According to r2SCAN+D3(BJ)-ATM, Ge_Nb (6-fold site) in Nb3B2 (P4/mbm) (1-in-18 replacement) (remark: doubtful: it includes the strain energy of another functional's geometry) has a substitution energy of 3.7 eV.